Calculated properties

Task: estimate the r2SCAN+rVV10 result for ZnEt2 adsorbed on Ge(100)-(2×1), with one SH and one H on each dimer, and every SH on the same side of the row (coverage 0.78 per nm², reacted: split into ZnC2H6S (with SH from the surface, unbound) and C2H5 (on Ge), 1 Zn-C bond opened) (remark: not checked against measurements; other products may be lower).
Answer: energy change on reactive adsorption of the gas-phase molecule (negative if exothermic) -1.21 eV

Q: What does HSE06-D3//r2SCAN+rVV10 give for MeOH adsorbed on bare amorphous Al2O3 (coverage 0.90 per nm², reacted: split into CH3O (on Al) and H (on O), 1 O-H bond opened) (remark: not checked against measurements; one small patch, and a learned potential made the glass; other products may be lower)?
A: The energy change on reactive adsorption of the gas-phase molecule (negative if exothermic) is -2.15 eV.

Q: What does rev-vdW-DF2//r2SCAN+rVV10 give for OH adsorbed on α-cristobalite SiO2(101) with 4.9 Cl per nm² (coverage 0.61 per nm², reacted: its O on 1 Si, Cl came loose from the slab, and in the surface 1 Si-Cl bond opened) (remark: not checked against measurements; other products may be lower)?
A: The energy change on reactive adsorption of the gas-phase molecule (negative if exothermic) is -1.51 eV.

Q: What does HSE06-D3//r2SCAN+rVV10 give for RuO4 at the mono-Cl-terminated Si(111) surface, one Cl per topmost Si (coverage 0.87 per nm², reacted: split into RuO2Cl (with Cl from the surface, on Si) and 2 × O (on Si), 2 Ru-O bonds opened) (remark: not checked against measurements; other products may be lower)?
A: The energy change on reactive adsorption of the gas-phase molecule (negative if exothermic) is -6.31 eV.

Q: What does r2SCAN+rVV10 give for (CH3)3SiCl* on an otherwise adsorbate-free Ni(100) facet (coverage 1.04 per nm², reacted: split into SiC3H9 (on Ni) and Cl (on Ni), 1 Si-Cl bond opened) (remark: this method missed its lab check; other products may be lower)?
A: The energy change on reactive adsorption of the gas-phase molecule (negative if exothermic) is -2.20 eV.

Task: estimate the HSE06-D3//r2SCAN+rVV10 result for CF2 adsorbed on GaAs(110), with one OH on each top Ga and one H on each top As (coverage 0.74 per nm², reacted: CHOF2 (with OH from the surface, on Ga)) (remark: not checked against measurements; the surface is metastable, as it has a lower form; other products may be lower).
Answer: energy change on reactive adsorption of the gas-phase molecule (negative if exothermic) -2.39 eV

Q: What does ωB97M-V//r2SCAN+rVV10 give for BF3 adsorbed on bare AlN(10-10) (coverage 1.08 per nm², reacted: split into BF2 (on Al and N) and F (on Al), 1 B-F bond opened) (remark: not checked against measurements; other products may be lower)?
A: The energy change on reactive adsorption of the gas-phase molecule (negative if exothermic) is -3.58 eV.

Task: estimate the rev-vdW-DF2//r2SCAN+rVV10 result for BCl3 adsorbed on a bare amorphous HfO2 slab (coverage 0.84 per nm², reacted: split into BCl2 (on Hf and O) and Cl (on Hf), 1 B-Cl bond opened) (remark: not checked against measurements; one small patch, and a learned potential made the glass; other products may be lower).
Answer: energy change on reactive adsorption of the gas-phase molecule (negative if exothermic) -3.00 eV

Task: estimate the vdW-DF2 result for tert-butylacetylene dicobalt hexacarbonyl on bare Al(111) (coverage 0.91 per nm², reacted: 2 of its O on 2 Al, 2 of its Co on 1 Al, 2 of its C on 1 Al, rearranged, and in the adsorbate 1 C-C bond formed, and in the surface 6 Al-Al bonds opened) (remark: the same calculation in r2SCAN+rVV10 missed its lab check; other products may be lower).
Answer: energy change on reactive adsorption of the gas-phase molecule (negative if exothermic) -1.51 eV

Task: estimate the rev-vdW-DF2//r2SCAN+rVV10 result for Si2H6 adsorbed on bare bixbyite In2O3(111) (coverage 0.56 per nm², reacted: split into 2 × SiH3 (on O), 1 Si-Si bond opened) (remark: not checked against measurements; electrons probably enter the slab's conduction band, so it's sensitive to the cell and method; other products may be lower).
Answer: energy change on reactive adsorption of the gas-phase molecule (negative if exothermic) -3.85 eV

Task: estimate the HSE06-D3//r2SCAN+rVV10 result for adsorbed HBr on a bare β-Si3N4 (10-10) surface (coverage 0.76 per nm², reacted: split into Br (on Si) and H (on N), 1 Br-H bond opened) (remark: not checked against measurements; other products may be lower).
Answer: energy change on reactive adsorption of the gas-phase molecule (negative if exothermic) -4.27 eV

Q: What does HSE06-D3//r2SCAN+rVV10 give for H2O2 adsorbed on a bare In0.5Ga0.5As(110) slab (coverage 0.69 per nm², reacted: split into OH (on As) and OH (on Ga), 1 O-O bond opened) (remark: the same calculation in r2SCAN+rVV10 missed its lab check; the alloy is an ordered stand-in; other products may be lower)?
A: The energy change on reactive adsorption of the gas-phase molecule (negative if exothermic) is -3.61 eV.